Calculations on the reaction COH* → OH* + C* on Mo/Si-terminated tetragonal MoSi2(110) with rev-vdW-DF2 yield a length of the breaking C-O bond in the transition state of 1.97 Å, an imaginary frequency of the transition state (magnitude, rigid slab) of 366 cm⁻¹, a Q_ads^TS (Bader, net) of -2.17 e and a ZPVE correction to the forward barrier height of -0.06 eV.

With rev-vdW-DF2, we obtain for the formation of acac* and O* from CH3C(O)2CHC(CH3)O* on the (111) surface of Mo (acac: acetylacetonate) a length of the breaking C-O bond in the transition state of 1.89 Å, an imaginary frequency of the transition state (magnitude, rigid slab) of 254 cm⁻¹, a Q_ads^TS (Bader, net) of -2.24 e and a ZPVE correction to the forward barrier height of -0.06 eV.